{"compound": "Y3Al (1 1 1)", "space_group": "Pm-3m", "system": "8.2 Å film", "method": "SCAN+rVV10", "DOS near EF (about ±0.2 eV) [states/eV per atom]": 1.158}
{"compound": "CsRbI2Cl12", "space_group": "R-3m", "method": "DD-RSH-CAM", "computed band gap [eV]": 4.0}
{"compound": "V3Cr (0 1 0)", "space_group": "Immm", "system": "6.2 Å film", "method": "DFT-PBEsol", "DOS near EF (about ±0.2 eV) [states/eV per atom]": 1.449}
{"compound": "TiFeIrGa", "space_group": "F-43m", "system": "Pt atom occupying an Ir lattice site, 1 in 8", "method": "r2SCAN+rVV10", "remark": "doubtful: it includes the strain energy of another functional's geometry", "substitution energy E_sub [eV]": 0.4}
{"compound": "K2MnGeF6", "space_group": "R-3", "method": "DFT-PBEsol", "enthalpy of formation [eV per atom]": -2.4}
{"compound": "ScCo6Ge6", "space_group": "P6/mmm", "method": "r2SCAN+rVV10", "computed band gap [eV]": 0.0}
{"compound": "Sr6GeN2 (1 1 0)", "space_group": "C2/m", "system": "9.5 Å film", "method": "HSE12s", "computed band gap [eV]": 0.0}
{"compound": "Mo4S7Te", "space_group": "Cm", "system": "neutral interstitial Te, 24-atom cell", "method": "DD-PBE0", "remark": "doubtful: the cells may differ in a second way, such as a distortion that only some of them made, so their differences needn't come from the stated change", "computed max. energy gap near EF [eV]": 0.260, "computed energy gap between occupied and unoccupied states [eV]": 0.260}
{"compound": "VW2Si6 (0 1 0)", "space_group": "Immm", "system": "3.9 Å film", "method": "DFT-PBEsol", "γ_surf [J/m^2]": 2.6}
{"compound": "Ta5VCN5", "space_group": "P3m1", "system": "neutral C antisite on the N site (site 1 of 5), 48-atom cell", "method": "DFT-HSE06", "DOS near EF (about ±0.4 eV) [states/eV per atom]": 0.286}
{"compound": "tetragonal scheelite BiVO4", "space_group": "I41/a", "system": "(101) surface, 14.0 Å film", "method": "r2SCAN+D3(BJ)-ATM", "E_vac − E_CBM [eV]": 3.6}
{"compound": "Na2MnSnO4", "space_group": "P2/m", "system": "neutral H interstitial, 32-atom cell", "method": "DFT-r2SCAN", "DOS near EF (about ±0.4 eV) [states/eV per atom]": 0.056, "spin polarisation in the vicinity of the Fermi level [%]": -3.70, "total spin moment ms of the cell [μB]": 19.89, "maximum site-projected spin moment [μB]": 4.363}
{"compound": "K3Na2I5", "space_group": "Immm", "method": "DFT-r2SCAN", "enthalpy of formation [eV per atom]": -1.7}
{"compound": "tetraberyllium boride (1 0 0)", "space_group": "P4/nmm", "system": "5.0 Å film", "method": "HISS", "DOS near EF (about ±0.2 eV) [states/eV per atom]": 0.171}
{"compound": "La3NiAl5", "space_group": "P31m", "system": "Ge atom occupying an Al lattice site (9-fold site), 1 in 15", "method": "DFT-HSE06", "remark": "doubtful: it includes the strain energy of another functional's geometry", "substitution energy E_sub [eV]": -1.0}
{"compound": "CoPt4", "space_group": "I4/m", "method": "MEAM (force field)", "remark": "without LO-TO splitting", "highest optical phonon frequency at Γ [1/cm]": 180}
{"compound": "Ca4Ir", "space_group": "I41/amd", "system": "Ru substituting for Ir, 1 in 6", "method": "DFT-PBEsol", "substitution energy E_sub [eV]": 1.6}
{"compound": "Zn5HgTe6", "space_group": "P31m", "method": "Stillinger-Weber (force field)", "GH [GPa]": 19.25, "VRH-averaged elastic modulus E [GPa]": 51.25, "maximum phonon frequency at Γ (simulation cell) [1/cm]": 275.5, "energy of mixing ΔE_mix (reference states: ZnTe and HgTe, both in space group P63mc) [meV/atom]": 3.531, "ν_VRH": 0.332, "longitudinal acoustic velocity (polycrystalline average) [km/s]": 3.530}
{"compound": "Co2Ni (0 0 1)", "space_group": "I4_1/amd", "system": "5.2 Å film", "method": "BEEF-vdW", "DOS near EF (about ±0.2 eV) [states/eV per atom]": 1.390, "spin polarisation in the vicinity of the Fermi level [%]": -76.65, "maximum site-projected spin moment [μB]": 1.905}
{"compound": "SrAu2P", "space_group": "I-4m2", "system": "Se atom occupying a P lattice site, 1 in 9", "method": "SG4", "DOS near EF (about ±0.4 eV) [states/eV per atom]": 0.378}
{"compound": "MgHgZnTe3 (0 1 0)", "space_group": "Cm", "system": "8.9 Å film", "method": "DFT-PBEsol", "E_vac − E_CBM [eV]": 3.8}
{"compound": "VMoN2", "space_group": "Pmm2", "method": "PBEsol+DMFT", "largest long-lived d-shell local moment in the paramagnetic state [μB]": 0.135, "maximum equal-time d-shell moment [μB]": 1.689, "quasi-particle mass in units of the bare band mass": 1.185}
{"compound": "Zr4Co", "space_group": "Ibam", "system": "(010) surface, 6.3 Å film", "method": "PET-OMat-S (machine-learned potential)", "γ_surf [J/m^2]": 1.3}
{"compound": "Pb5STe4 (11-20)", "space_group": "R-3m", "system": "9.0 Å film", "method": "DFT-r2SCAN", "γ_surf [J/m^2]": 0.3}